Calculated properties

DFT-r2SCAN run on Mo5NbTi2 (I4/mmm, no. 139), neutral molybdenum vacancy (V(Mo)) (next to 2 Mo, 2 Nb and 4 Ti), cell size N_atoms = 32 finished: mean outward shift of the defect site's first shell of neighbours = -0.040 Å, largest shift of a host atom = 0.065 Å
DFT-PBEsol run on BiAg4Sb (F-43m, no. 216), neutral interstitial nitrogen atom (N(i)), 24-atom cell, μi = μi(pure element) finished: defect formation energy = 2.29 eV
SevenNet-0 (machine-learned potential) run on TaSe2 (P-6m2, no. 187), tantalum-site niobium (Nb(Ta)) (site 1 of 3), 1 of 12 replaced (remark: doubtful: it includes the strain energy of another functional's geometry) finished: substitution energy = -0.10 eV
DFT-PBEsol run on NiCoMnSe3, selenium-site phosphorus (P(Se)) (next to 2 Mn and 3 Ni) in a sheet, 1 of 18 replaced (remark: doubtful) finished: work function = 4.69 eV
r2SCAN+D3(BJ) run on Ga7P2As2Sb3 (P1), Cd substituting for Ga (next to 4 Sb), 1 in 14 finished: substitution energy = 0.89 eV
DFT-r2SCAN run on Mo2WO8, neutral molybdenum vacancy (V(Mo)) in a sheet, cell size N_atoms = 33 (remark: doubtful: a missing or small moment may come from starting with too little spin, or none) finished: work function = 6.14 eV
rVV10 run on NbZr3Te8 (R-3m, no. 166) (remark: without LO-TO splitting) finished: top optical phonon = 209 cm⁻¹
DFT (LDA) run on beta-InSe (P6_3/mmc, no. 194), selenium-site zinc (Zn(Se)), 1 of 16 replaced (remark: doubtful: it includes the strain energy of another functional's geometry) finished: substitution energy = 2.74 eV
DFT-r2SCAN run on LaCoPoO6 (P312), neutral He interstitial, 27-atom cell finished: largest shift of a host atom = 0.067 Å
MGGAC run on LaBaTe2 (R-3m, no. 166), (10-10) face, 8.0 Å thick film finished: density of states within about 0.2 eV of the Fermi level = 0.914 states/eV per atom
rVV10 run on ZrHf4S10 (P-3m1, no. 164), hafnium-site indium (In(Hf)) (site 2 of 2), 1 of 12 replaced finished: substitution energy = 4.53 eV
PET-OMat-S (machine-learned potential) run on PbAl3Ca8Ba4 (Cm, no. 8) finished: volume = 39.9 Å³ per atom
DFT-HSE06 run on Ru2LaMgGe2 (P4mm, no. 99), ruthenium-site copper (Cu(Ru)), 1 of 8 replaced finished: density of states within about 0.4 eV of the Fermi level = 0.398 states/eV per atom
rMGGAC run on MgLiH3 (R-3, no. 148) finished: mean electron mass = 0.52 electron masses
HSE12s run on PtLi2Br6 (P-31m, no. 162), freestanding sheet, layer count 2 finished: computed band gap = 3.13 eV
DFT-PBEsol run on Sc2CoSi2 (C2/m) finished: volume = 15.7 Å³ per atom